Task: estimate the r2SCAN+rVV10 result for anti-Th3P4-type Nd4Bi3.
Answer: mean atomic volume 32.0 A^3/atom